When K2MgH4 (I4/mmm, tetragonal) (+3.6% biaxial strain parallel to (001), zero out-of-plane strain) is calculated with SevenNet-0 (machine-learned potential), the strain energy E_s is 8.741 meV atom⁻¹ and the average in-plane stress (σ_xx + σ_yy)/2 (tensile > 0) is 2.146 GPa.
We ran PET-OMAD-S (machine-learned potential) on Ge3Si8C (Cm, monoclinic) (uniaxial strain ε = -1.5% along [100]) and found that its strain energy E_s is 1.172 meV atom⁻¹ and its stress along the uniaxial loading direction (positive for tension) is -1.296 GPa.
We ran PET-OMAD-S (machine-learned potential) on GeSc2SeTe3 (Imm2, orthorhombic) (uniaxial strain ε = +1.5% along [001]) and found that its strain energy E_s is 1.589 meV atom⁻¹ and its stress along the uniaxial loading direction (positive for tension) is 1.125 GPa.
We ran MEAM (force field) on TiV2 (Fd-3m) (+1.5% uniaxial strain along [111], other dimensions held) and found that its strain energy E_s is 2.481 meV atom⁻¹ and its stress along the uniaxial loading direction (positive for tension) is 3.497 GPa.
When PdCr2RuP4 (P-3m1) (-2.4% biaxial strain in the (0001) plane) is calculated with MACE-MPA-0 (machine-learned potential), the strain energy E_s is 10.43 meV atom⁻¹ and the average in-plane stress (σ_xx + σ_yy)/2 (tensile > 0) is -5.095 GPa.
We ran MACE-MPA-0 (machine-learned potential) on Mn2PtGa (Pmmm, orthorhombic) (uniaxial strain ε = -2% along [010]) and found that its strain energy E_s is 1.222 meV atom⁻¹ and its stress along the uniaxial loading direction (positive for tension) is -1.167 GPa.
We ran PBE on TiCoNiSi6 (I4mm, tetragonal) (uniaxial strain ε = +3% along [100]) (remark: doubtful) and found that its strain energy E_s is 5.406 meV atom⁻¹.
When Al2AsP (R3m) (+1.5% biaxial strain in the (11-20) plane) is calculated with PBEsol, the strain energy E_s is 4.751 meV atom⁻¹ and the average in-plane stress (σ_xx + σ_yy)/2 (tensile > 0) is 2.361 GPa.
We ran SevenNet-0 (machine-learned potential) on MgFe2O4 (I41/amd, tetragonal) (+2.4% biaxial strain parallel to (100), zero out-of-plane strain) (remark: doubtful) and found that its strain energy E_s is 13.60 meV atom⁻¹ and its average in-plane stress (σ_xx + σ_yy)/2 (tensile > 0) is 8.068 GPa.
When InP ((001)-plane biaxial strain: -1.5%) is calculated with SevenNet-0 (machine-learned potential), the strain energy E_s is 3.747 meV atom⁻¹ and the average in-plane stress (σ_xx + σ_yy)/2 (tensile > 0) is -1.519 GPa.
We ran PBE on LiZnSb (P4/nmm) (+0.5% biaxial strain in the (100) plane) and found that its strain energy E_s is -0.017 meV atom⁻¹.
When GeSiCSn (Pmn21, orthorhombic) (uniaxial strain ε = -1% along [001]) is calculated with PBEsol, the strain energy E_s is 0.733 meV atom⁻¹ and the stress along the uniaxial loading direction (positive for tension) is -1.203 GPa.
We ran SevenNet-0 (machine-learned potential) on NaCuO (I4/mmm) (-2.4% biaxial strain in the (001) plane) and found that its strain energy E_s is 6.729 meV atom⁻¹ and its average in-plane stress (σ_xx + σ_yy)/2 (tensile > 0) is -3.033 GPa.
We ran LDA on ScN (P63/mmc, hexagonal) (strained +3.38% in shear between [0001] and [1-100]) and found that its strain energy E_s is 6.274 meV atom⁻¹ and its τ_shear is 4.611 GPa.
When protoenstatite (MgSiO3) ((001)-plane biaxial strain: +1.2%) is calculated with rigid-ion Morse (force field), the strain energy E_s is 1.776 meV atom⁻¹ and the average in-plane stress (σ_xx + σ_yy)/2 (tensile > 0) is 2.104 GPa.
We ran vdW-DF2 on a two-dimensional (2D) nanosheet of GaSe (isotropic in-plane strain of +2.25%) and found that its strain energy E_s is 7.433 meV atom⁻¹ and its average in-plane stress (tensile positive) is 1.441 N/m.
When Ba3PbNb2O9 (P63/mmc, hexagonal) ((0001)-plane biaxial strain: -1%) is calculated with PBEsol, the strain energy E_s is 1.874 meV atom⁻¹ and the average in-plane stress (σ_xx + σ_yy)/2 (tensile > 0) is -1.745 GPa.
We ran LDA on Ta2O5 (Cmmm, orthorhombic) (uniaxial strain ε = +1% along [010]) and found that its strain energy E_s is 1.296 meV atom⁻¹ and its stress along the uniaxial loading direction (positive for tension) is 2.990 GPa.
We ran GFN1-xTB (tight binding) on fluorite-type CoSi2 (Fm-3m, cubic) (uniaxial strain ε = -1.2% along [111]) and found that its strain energy E_s is 0.881 meV atom⁻¹ and its stress along the uniaxial loading direction (positive for tension) is -1.879 GPa.
We ran Tersoff (force field) on GeSi13 (R3m) (-3% uniaxial strain along [1-100]) and found that its strain energy E_s is 7.908 meV atom⁻¹ and its stress along the uniaxial loading direction (positive for tension) is -4.105 GPa.
When ordered Ge0.875Sn0.125 (P3m1, trigonal) ((0001)-plane biaxial strain: +3%) is calculated with r2SCAN+rVV10, the strain energy E_s is 20.71 meV atom⁻¹ and the average in-plane stress (σ_xx + σ_yy)/2 (tensile > 0) is 4.325 GPa.
We ran PET-OMat-S+D3(BJ) (machine-learned potential) on WS2 (P63/mmc, hexagonal) ((0001)-plane biaxial strain: +0.5%) and found that its strain energy E_s is 0.744 meV atom⁻¹ and its average in-plane stress (σ_xx + σ_yy)/2 (tensile > 0) is 1.335 GPa.
When a sheet of W3MoS7Te (-2.4% biaxial strain in its plane) is calculated with PET-OMat-S (machine-learned potential), the strain energy E_s is 16.49 meV atom⁻¹ and the average in-plane stress (tensile positive) is -3.878 N/m.
When ordered GaAs0.5Sb0.5 (P3m1, trigonal) ((0001)-plane biaxial strain: +2%) is calculated with PBE+D3(BJ), the strain energy E_s is 7.886 meV atom⁻¹ and the average in-plane stress (σ_xx + σ_yy)/2 (tensile > 0) is 2.461 GPa.
We ran GFN1-xTB (tight binding) on a two-dimensional (2D) nanosheet of MoSSe (isotropic in-plane strain of +1.2%) and found that its strain energy E_s is 2.858 meV atom⁻¹ and its average in-plane stress (tensile positive) is 1.174 N/m.
When ordered Si0.5Ge0.25Sn0.25 (P3m1, trigonal) (+2% biaxial strain parallel to (0001), zero out-of-plane strain) is calculated with PBE, the strain energy E_s is 9.083 meV atom⁻¹ and the average in-plane stress (σ_xx + σ_yy)/2 (tensile > 0) is 2.884 GPa.
When ordered Ge0.375Si0.625 (Cm, monoclinic) ((100)-plane biaxial strain: +1.5%) is calculated with Tersoff (force field), the strain energy E_s is 5.181 meV atom⁻¹ and the average in-plane stress (σ_xx + σ_yy)/2 (tensile > 0) is 2.452 GPa.
When Ga2Al3P2As3 (Cm) (+2.4% biaxial strain in the (001) plane) is calculated with PET-OMat-S (machine-learned potential), the strain energy E_s is 9.360 meV atom⁻¹ and the average in-plane stress (σ_xx + σ_yy)/2 (tensile > 0) is 2.727 GPa.
When GeSb2SeTe3 (R3m, rhombohedral) ((0001)-plane biaxial strain: -1%) is calculated with rVV10, the strain energy E_s is 1.398 meV atom⁻¹ and the average in-plane stress (σ_xx + σ_yy)/2 (tensile > 0) is -0.712 GPa.
When Co10NiCu (P3m1) (+1.6% biaxial strain in the (0001) plane, other dimensions held) is calculated with MACE-MPA-0 (machine-learned potential), the strain energy E_s is 7.635 meV atom⁻¹ and the average in-plane stress (σ_xx + σ_yy)/2 (tensile > 0) is 6.610 GPa.
When Ta2Nb4AsP5 (Cm, monoclinic) (uniaxial strain ε = +0.5% along [001]) is calculated with PBE, the strain energy E_s is 0.213 meV atom⁻¹ and the stress along the uniaxial loading direction (positive for tension) is 0.925 GPa.
When RhCo4Ni (P3m1, trigonal) (uniaxial strain ε = +1.5% along [1-100]) is calculated with PET-OMat-S (machine-learned potential), the strain energy E_s is 2.225 meV atom⁻¹ and the stress along the uniaxial loading direction (positive for tension) is 4.054 GPa.